Computed values

According to r²SCAN+U, BiVO3 in P21/c has a formation energy of -1.93 eV/atom.
According to r²SCAN+rVV10, RbTlPuSe3 in P21/m has a formation energy of -1.31 eV/atom.
At the r²SCAN+rVV10 level, C<sub>18</sub>H<sub>12</sub>F<sub>4</sub> in P-1, #2 shows a formation energy of -0.22 eV/atom.
At the r²SCAN+U level, Cs3MoF7 in P4/mbm shows a formation energy of -2.98 eV/atom.
At the r2SCAN level, AlCoFeGa in I-4m2, #119 shows a formation energy of -0.23 eV/atom.
According to r2SCAN, Fe15GaGe4 in P4/mmm has a formation energy of -0.09 eV/atom.
At the r2SCAN level, HO<sub>2</sub>Yb in Pnma, #62 shows a formation energy of -2.56 eV/atom.
At the r2SCAN level, Ga<sub>3</sub>Pd<sub>2</sub>Zr<sub>2</sub> in C2/m, #12 shows a formation energy of -0.70 eV/atom.
At the r2SCAN level, CrRu<sub>2</sub>Si in P4/mmm, #123 shows a formation energy of -0.42 eV/atom.
According to r²SCAN+U, Rb2Mn(SO4)2·6H2O in P21/c has a formation energy of -1.48 eV/atom.
At the r2SCAN level, As<sub>2</sub>CoHf<sub>3</sub>Zr<sub>3</sub> in P-62m, #189 shows a formation energy of -0.79 eV/atom.
At the r²SCAN+rVV10 level, BY in R-3m, #166 shows a formation energy of -0.43 eV/atom.
According to r²SCAN+rVV10, I<sub>8</sub>RaRb<sub>6</sub> in Fm-3m, #225 has a formation energy of -1.75 eV/atom.
According to r2SCAN, Al<sub>3</sub>Au<sub>2</sub>Ga in P-4m2, #115 has a formation energy of -0.41 eV/atom.
At the r²SCAN+rVV10 level, AuMgRbS<sub>2</sub> in Cmme, #67 shows a formation energy of -1.18 eV/atom.
At the r²SCAN+rVV10 level, Ni<sub>5</sub>S<sub>2</sub>Sn in I4/mmm, #139 shows a formation energy of -0.33 eV/atom.
According to r2SCAN, Cu<sub>2</sub>GePd in I-4m2, #119 has a formation energy of -0.13 eV/atom.
According to r²SCAN+rVV10, Br<sub>6</sub>Cs<sub>2</sub>Nb in Fm-3m, #225 has a formation energy of -1.59 eV/atom.
According to r2SCAN, Ga<sub>11</sub>La<sub>5</sub>Ni<sub>6</sub> in Cmmm, #65 has a formation energy of -0.60 eV/atom.
At the r2SCAN level, CuGa<sub>2</sub>SrZn in I-4m2, #119 shows a formation energy of -0.36 eV/atom.
At the r2SCAN level, Fe<sub>17</sub>H<sub>3</sub>Th<sub>2</sub> in R-3m, #166 shows a formation energy of -0.04 eV/atom.
According to r²SCAN+U, Mn<sub>2</sub>O<sub>4</sub>Sc in Imma, #74 has a formation energy of -2.69 eV/atom.
At the r2SCAN level, Y3TiGa12 in P4/mmm shows a formation energy of -0.48 eV/atom.
According to r2SCAN, Pd<sub>3</sub>Zn<sub>5</sub> in Fmmm, #69 has a formation energy of -0.45 eV/atom.
According to r²SCAN+rVV10, NbNi2S3 in P21/m has a formation energy of -0.75 eV/atom.
At the r2SCAN level, In<sub>2</sub>PdZr in P4/mmm, #123 shows a formation energy of -0.52 eV/atom.
According to r2SCAN, AcO<sub>6</sub>Rb<sub>3</sub>Sb<sub>2</sub> in P-3m1, #164 has a formation energy of -2.13 eV/atom.
According to r2SCAN, Ga<sub>3</sub>MgRh<sub>4</sub> in R-3m, #166 has a formation energy of -0.78 eV/atom.
According to r2SCAN, CaGe<sub>2</sub>Pd in Immm, #71 has a formation energy of -0.65 eV/atom.
According to r²SCAN+rVV10, C<sub>12</sub>H<sub>12</sub>N<sub>2</sub>O<sub>5</sub> in P-1, #2 has a formation energy of -0.26 eV/atom.
At the r2SCAN level, MnWZr in Imma, #74 shows a formation energy of -0.08 eV/atom.
At the r2SCAN level, AlSc<sub>4</sub>Zn<sub>3</sub> in R-3m, #166 shows a formation energy of -0.43 eV/atom.